* freestanding (101)-oriented HfO$_2$ thin film 8 cation layers thick, cut from the ferroelectric orthorhombic Pca2_1 phase, c as the polar axis, uptake of 1 H$_2$O per surface plus transfer of 1 H⁺ from the positive to the negative surface, cell area 36 Å²: HSE06 on r2SCAN+rVV10 geometries (remark: not checked against measurements) surface energy (mean of both faces, relative to the crystal and free H2O at 0 K) 0.88 J/m^2, E − E$_{ref}$ (ref.: bulk monoclinic P21/c with isolated H$_2$O at 0 K) 321.6 meV per cation, total energy of the corresponding bulk phase relative to the bulk m-phase (P21/c) 72.4 meV per cation, reaction energy ΔE$_{rxn}$ for H$_2$O uptake (per cell, bare-film reference, negative if downhill) -4.751 eV